Calculated properties

Q: What does HSE06 hybrid DFT give for a (0001) thin film of Al2OTi6 (ca. 9 Å thick, in the ordered crystal's own setting, outermost Ti sites occupied by Sn)?
A: The calculated energy gap is 0.00 eV.

Q: What does DFT-LDA give for the CuTe2Ti6(10-10) surface [P-62m] (12.2 Å thick)?
A: The calculated energy gap is 0.00 eV.

Task: estimate the HSE06 hybrid DFT result for Ge2Hf2Ni [C2/m].
Answer: calculated energy gap 0.00 eV

Task: estimate the DFT (PBEsol) result for the (11-20) surface of Ru3Co2Ni [P3m1] (6.6 Å film).
Answer: calculated energy gap 0.00 eV

Task: estimate the HSE06 hybrid DFT result for the AlAs3In2(10-10) surface [P-3m1] (16.9 Å thick).
Answer: calculated energy gap 0.00 eV

Q: What does HISS give for the AgAuSr(1 1 0) surface [Pnma] (4.0 Å thick)?
A: The calculated energy gap is 0.00 eV.

Task: estimate the HSE06 hybrid DFT result for the AsLi2S4Tl(1 0 0) surface [I-42m] (16.5 Å thick).
Answer: calculated energy gap 2.48 eV

Task: estimate the HSE06 hybrid DFT result for the Co2NiPd(11-20) surface [P-6m2] (6.4 Å thick).
Answer: calculated energy gap 0.00 eV

Task: estimate the HSEsol result for the CoHfMoTi(1 1 0) surface [F-43m] (6.6 Å thick).
Answer: calculated energy gap 0.00 eV

Task: estimate the HSE12s result for the (010) surface of Zr4Co [Ibam] (12.6 Å film).
Answer: calculated energy gap 0.00 eV

Task: estimate the rVV10 result for the (101) surface of Zr2TaGe2 [P4/mbm] (9.9 Å film).
Answer: calculated energy gap 0.00 eV

Task: estimate the HSE06 hybrid DFT result for In2B4SbAs5 [Cm].
Answer: calculated energy gap 0.00 eV

Task: estimate the DFT (PBEsol) result for a (010) thin film of diiron carbide (~10 Å thick, outermost Fe replaced by Mn).
Answer: calculated energy gap 0.00 eV

Q: What does r2SCAN+rVV10 give for the (100) surface of LiNbWO6 [P-421m] (7.0 Å film)?
A: The calculated energy gap is 3.17 eV.

Q: What does GAM give for ScTi3 [Pmmn]?
A: The calculated energy gap is 0.00 eV.

Task: estimate the r2SCAN meta-GGA result for Ag2BiIn5Ni2 [P3m1].
Answer: calculated energy gap 0.00 eV